Calculated properties

| Compound | Symmetry | Case | Functional | Remark | Solute–vacancy binding energy (positive = attractive) [eV] |
|---|---|---|---|---|---|
| orthorhombic titanium disilicide | Fddd | vacancy-assisted Co migration, starting from an Co_Si–V_Si pair, whose minimum-energy arrangement puts Co on the Ti sublattice, with a < b < c | r2SCAN | not checked against measurements; the host rearranges differently round the pair and the lone vacancy | 0.60 |
| tetragonal Nb4N3 | I4/mmm | vacancy-assisted Pd migration, substitutional on the Nb site, paired with V_Nb | optB86b-vdW on r2SCAN geometries | not checked against measurements | 0.36 |
| orthorhombic dinickel silicide | Pnma | vacancy-assisted Ir migration, Ni-site species + V_Ni pair, cell setting with b < a < c | PBEsol on r2SCAN geometries | not checked against measurements | 0.15 |
| trigonal diniobium nitride | P-31m | vacancy-assisted Mn migration, substitutional on the Nb site, paired with V_Nb | r2SCAN | not checked against measurements | 0.15 |
| orthorhombic rhodium silicide | Pnma | vacancy-assisted In migration, Si-site species + V_Si pair, cell setting with b < a < c | PBEsol on r2SCAN geometries | not checked against measurements | 0.36 |
| hexagonal vanadium nitride | P-6m2 | vacancy-assisted Zn migration, substitutional on the N site, paired with V_N | r2SCAN | not checked against measurements; a structure wasn't relaxed in its final electronic state | 0.28 |
| tetragonal Ru2Al3 | I4/mmm | vacancy-assisted Sc migration, substitutional on the Al site, paired with V_Al | r2SCAN | not checked against measurements | 0.10 |
| cubic rhodium aluminide | Pm-3m | vacancy-assisted Ti migration, substitutional on the Al site, paired with V_Al | PBEsol on r2SCAN geometries | not checked against measurements | 0.09 |
| hexagonal molybdenum phosphide | P-6m2 | vacancy-assisted Zn migration, substitutional on the P site, paired with V_P | r2SCAN | not checked against measurements | -0.01 |
| cubic ScAl | Pm-3m | vacancy-assisted Na migration, substitutional on the Sc site, paired with V_Sc | RPBE on r2SCAN geometries | not checked against measurements | 0.03 |
| RuSi | Pm-3m | Al migration by the vacancy mechanism, on Si's site, paired with a vacancy of Si | r2SCAN | not checked against measurements | -0.15 |
| hexagonal Ta2AlC | P63/mmc | vacancy-assisted Re migration, substitutional on the Al site, paired with V_Al | PBEsol on r2SCAN geometries | not checked against measurements | 0.06 |